Simulation summary

| formula | symmetry | system | functional | remark | result |
|---|---|---|---|---|---|
| ordered Sn0.5Ge0.5Se0.25S0.25Te0.5 | Pm, no. 6 | - | PBE0 | - | calculated band gap 1.13 eV |
| monoclinic Ba$_3$Ag$_3$AuIn$_2$ | Cm, monoclinic | +1% (100) biaxial strain | DFT (r2SCAN) | - | lattice constant a 12.11 Å; lattice constant b 5.033 Å; lattice constant c 9.683 Å; density 7.012 g/cm³; mean distance to the nearest neighbour 3.056 Å; shortest distance from Ag to its first shell of neighbours 2.839 Å |
| In2Al4PSb5 | P3m1 | - | PET-MAD-S 1.6 (machine-learned potential) | - | elastic constant C44 21.18 GPa; Poisson's ratio (Hill average) 0.290; Vickers hardness (empirical estimate) 3.801 GPa; longitudinal speed of sound in a polycrystal 4.319 km/s; transverse speed of sound in a polycrystal 2.348 km/s; elastic Debye temperature 252.1 K |
| C4H5IN2O | P-1 | -4.5% biaxial strain in the (010) plane | N12 | - | hole mass (harmonic mean over directions) 2.877 m_e |
| CaFeIrGe2 | C2 | - | PET-OMat-S (machine-learned potential) | - | shear modulus (Hill average) 54.30 GPa; Young's modulus (Hill average) 138.3 GPa; highest zone-centre vibration of the computed cell 294.3 cm⁻¹; energy relative to the I-4m2 order -6.451 meV/atom; Poisson's ratio (Hill average) 0.274; longitudinal speed of sound in a polycrystal 4.611 km/s |
| orthorhombic ScOBr | Pmmn, orthorhombic | - | rVV10 | doubtful | hole mass (harmonic mean over directions) 1.589 m_e |
| monoclinic Pb$_4$Cd$_2$Se$_3$Te$_3$ | Cm, monoclinic | under 4.5 GPa | hybrid DFT (HSE06) | - | longest distance from Cd to its first shell of neighbours 3.051 Å; change in volume -7.455 % |
| monoclinic SnSO$_3$ | P2$_1$/m, monoclinic | - | DFT (PBEsol) | - | volume 14.7 Å³ per atom |